Task: estimate the r2SCAN with spin–orbit coupling result for Ca3Ag2Al7 (space group R-3m) (r2SCAN structure).
Answer: ρ₀λ product along a (constant mean free path approximation) 13.4 ×10⁻¹⁶ Ω m², ρλ along the c axis at constant λ 26.1 ×10⁻¹⁶ Ω m² and ρ·λ (constant-MFP model, with ρ taken as 3/Tr σ) 16.0 ×10⁻¹⁶ Ω m²